Within vdW-DF-cx, tetragonal MgCuO2 (space group P4/mmm) is found to have a near-Fermi-level density of states (DOS, window half-width ≈ 0.2 eV) of 0.179 states/eV per atom and a Fermi velocity averaged over the Fermi surface of 6.414 10⁵ m/s.
Ga2SeTe2 (space group R-3m) was studied in PBE+D3(BJ), where its near-Fermi-level density of states (DOS, window half-width ≈ 0.2 eV) equals 0.392 states/eV per atom.
Within DFT-PBEsol, cubic gold (Au) (space group Fm-3m) is found to have a near-Fermi-level density of states (DOS, window half-width ≈ 0.2 eV) of 0.277 states/eV per atom and a Fermi velocity averaged over the Fermi surface of 13.72 10⁵ m/s.
tetragonal barium iron tantalate (Ba2FeTaO6) (space group P4/mmm) ([110] axis strained uniaxially by -4.5%) was studied in DFT (r2SCAN) (remark: not the ground state), where its near-Fermi-level density of states (DOS, window half-width ≈ 0.2 eV) equals 0.151 states/eV per atom, its spin polarization around the Fermi energy equals -68.35 %, its largest local spin magnetic moment μ_spin equals 3.914 μB, its strain energy per atom equals 24.48 meV per atom and its uniaxial stress σ (positive in tension) equals -12.48 GPa.
Within PBE+D3(BJ), rhombohedral CuBiSe2 (space group R3m) is found to have a near-Fermi-level density of states (DOS, window half-width ≈ 0.2 eV) of 0.326 states/eV per atom and a Fermi velocity averaged over the Fermi surface of 3.192 10⁵ m/s.
rhombohedral ordered Si0.5Ge0.4Sn0.1 (space group R3m) (+0.8% (0001) biaxial strain) was studied in rev-vdW-DF2, where its near-Fermi-level density of states (DOS, window half-width ≈ 0.2 eV) equals 0.063 states/eV per atom.
NiAs-type molybdenum mononitride (space group P63/mmc) was studied in DFT (LDA), where its near-Fermi-level density of states (DOS, window half-width ≈ 0.2 eV) equals 0.782 states/eV per atom and its Fermi velocity averaged over the Fermi surface equals 3.728 10⁵ m/s.
Within DFT-PBE, tetragonal CoNiZnSn (space group P4mm) (-1.2% (001) biaxial strain) is found to have a near-Fermi-level density of states (DOS, window half-width ≈ 0.2 eV) of 0.518 states/eV per atom, a spin polarization around the Fermi energy of 1.94 %, a largest local spin magnetic moment μ_spin of 0.718 μB, a strain energy per atom of 2.365 meV per atom and an average in-plane stress (tensile positive) of -2.025 GPa.
TiCoPtAl (space group P4mm) (on the lattice of TiRuPtAl) was studied in DFT-PBEsol, where its near-Fermi-level density of states (DOS, window half-width ≈ 0.2 eV) equals 0.887 states/eV per atom, its Fermi velocity averaged over the Fermi surface equals 2.618 10⁵ m/s, its spin polarization around the Fermi energy equals 2.84 %, its largest local spin magnetic moment μ_spin equals 0.697 μB, its direction-averaged ω_p equals 3.820 eV and its intraband plasma frequency ω_p (E ∥ ab) equals 4.233 eV.
Pd2GeIn (space group C222) (at 5 GPa) was studied in DFT-PBEsol, where its near-Fermi-level density of states (DOS, window half-width ≈ 0.2 eV) equals 0.467 states/eV per atom and its Fermi velocity averaged over the Fermi surface equals 5.968 10⁵ m/s.
Within optB88-vdW, monoclinic CoPtNi2Si4 (space group Pm) ([001] axis strained uniaxially by -2%) is found to have a near-Fermi-level density of states (DOS, window half-width ≈ 0.2 eV) of 0.279 states/eV per atom.
cubic Li2AgSn (space group Fm-3m) was studied in DFT-PBEsol, where its near-Fermi-level density of states (DOS, window half-width ≈ 0.2 eV) equals 0.285 states/eV per atom and its Fermi velocity averaged over the Fermi surface equals 10.80 10⁵ m/s.
cubic NbIr3 (space group Pm-3m) (fixed ZrIr3 cell) was studied in DFT-PBE, where its near-Fermi-level density of states (DOS, window half-width ≈ 0.2 eV) equals 0.424 states/eV per atom, its Fermi velocity averaged over the Fermi surface equals 5.651 10⁵ m/s, its Voigt–Reuss–Hill shear modulus equals 178.7 GPa, its VRH Young's modulus equals 434.7 GPa, its second-order elastic constant C11 equals 442.2 GPa and its second-order elastic constant C12 equals 162.5 GPa.
Within DFT-PBE, monoclinic PtPdCo2Ge4 (space group Pm) is found to have a near-Fermi-level density of states (DOS, window half-width ≈ 0.2 eV) of 0.335 states/eV per atom.
Within DFT-PBEsol, CdAuAlO4 (space group R3m) (on the lattice of ZnAuAlO4) is found to have a near-Fermi-level density of states (DOS, window half-width ≈ 0.2 eV) of 0.245 states/eV per atom.
Within DFT-PBE, Ga2NP (space group P-6m2) is found to have a near-Fermi-level density of states (DOS, window half-width ≈ 0.2 eV) of 0.057 states/eV per atom.
tetragonal RuFe2Ni (space group P4/mmm) was studied in DFT-PBEsol, where its near-Fermi-level density of states (DOS, window half-width ≈ 0.2 eV) equals 1.215 states/eV per atom, its Fermi velocity averaged over the Fermi surface equals 2.288 10⁵ m/s, its spin polarization around the Fermi energy equals -11.79 % and its largest local spin magnetic moment μ_spin equals 2.241 μB.
Within DFT (r2SCAN), rhombohedral ordered Ga0.8Al0.2As0.4Sb0.6 (space group R3m) (remark: doubtful) is found to have a near-Fermi-level density of states (DOS, window half-width ≈ 0.2 eV) of 0.015 states/eV per atom.
orthorhombic LaZn2Si2 (space group Imm2) (fixed SrZn2Si2 cell) was studied in DFT-PBE, where its near-Fermi-level density of states (DOS, window half-width ≈ 0.2 eV) equals 0.379 states/eV per atom.
AlAgCu2 (space group P-3m1) (on the lattice of NiAgCu2) was studied in DFT-PBEsol (remark: doubtful), where its near-Fermi-level density of states (DOS, window half-width ≈ 0.2 eV) equals 0.286 states/eV per atom, its direction-averaged ω_p equals 7.524 eV, its intraband plasma frequency ω_p (E ∥ ab) equals 7.452 eV and its ħω_p,c equals 7.667 eV.
Within DFT (LDA), hexagonal Ni3CuBi2 (space group P-6m2) (fixed Ni3CuIn2 cell) is found to have a near-Fermi-level density of states (DOS, window half-width ≈ 0.2 eV) of 0.535 states/eV per atom.
Within DFT-PBEsol, MoTi3NbN5 (space group I4mm) (on the lattice of HfTi3NbN5) is found to have a near-Fermi-level density of states (DOS, window half-width ≈ 0.2 eV) of 0.493 states/eV per atom.
Within DFT-PBE, tetragonal Sr2NbTiO6 (space group P4/mmm) (shear strain of +4.5% between the [110] and [001] directions) is found to have a near-Fermi-level density of states (DOS, window half-width ≈ 0.2 eV) of 0.183 states/eV per atom.
Within DFT-PBE, tetragonal YScIn2N4 (space group I4/mmm) (shear strain of +1.5% between the [001] and [100] directions) (remark: doubtful) is found to have a near-Fermi-level density of states (DOS, window half-width ≈ 0.2 eV) of 0.010 states/eV per atom.
Within rev-vdW-DF2, CuO (space group Cmce) (+2.4% biaxial strain in the (001) plane) is found to have a near-Fermi-level density of states (DOS, window half-width ≈ 0.2 eV) of 0.757 states/eV per atom, a strain energy per atom of 6.236 meV per atom and an average in-plane stress (tensile positive) of 3.887 GPa.
CsCl-type ZrRu was studied in revPBE, where its near-Fermi-level density of states (DOS, window half-width ≈ 0.2 eV) equals 0.306 states/eV per atom and its Fermi velocity averaged over the Fermi surface equals 6.997 10⁵ m/s.
MnO (space group P42/mmc) was studied in RPBE+U (remark: not the ground state), where its near-Fermi-level density of states (DOS, window half-width ≈ 0.2 eV) equals 0.160 states/eV per atom, its Fermi velocity averaged over the Fermi surface equals 3.007 10⁵ m/s, its spin polarization around the Fermi energy equals 52.56 % and its largest local spin magnetic moment μ_spin equals 4.586 μB. Experimentally, MnO (Fm-3m) has an ordered moment of 4.892 μB (for Mn, bulk).
hexagonal TiMoS4 (space group P-6m2) ([1-100] axis strained uniaxially by +1.5%) was studied in PBE+D3(BJ) (remark: doubtful: the average over energy may be far from the value at the Fermi level itself, and can even change the other way), where its near-Fermi-level density of states (DOS, window half-width ≈ 0.2 eV) equals 0.208 states/eV per atom.
rhombohedral GaAlNAs (space group R3m) (-0.75% (0001) biaxial strain) was studied in DFT-PBEsol, where its near-Fermi-level density of states (DOS, window half-width ≈ 0.2 eV) equals 0.147 states/eV per atom, its strain energy per atom equals 1.130 meV per atom and its average in-plane stress (tensile positive) equals -1.427 GPa.
Within LDA (VWN), rhombohedral MnRu4 (space group R-3m) is found to have a near-Fermi-level density of states (DOS, window half-width ≈ 0.2 eV) of 1.196 states/eV per atom.
A free-standing 2D crystal of niobium disulfide (NbS2) was studied in DFT-PBEsol, where its near-Fermi-level density of states (DOS, window half-width ≈ 0.2 eV) equals 0.588 states/eV per atom and its mean 2D Young's modulus equals 91.64 N/m.
Within DFT (r2SCAN), tetragonal MoPd2NiGe2 (space group P-4m2) (-0.8% (100) biaxial strain) (remark: doubtful: the cells may differ in a second way, such as a distortion that only some of them made, so their differences needn't come from the stated change) is found to have a near-Fermi-level density of states (DOS, window half-width ≈ 0.2 eV) of 0.923 states/eV per atom and a strain energy per atom of 0.682 meV per atom.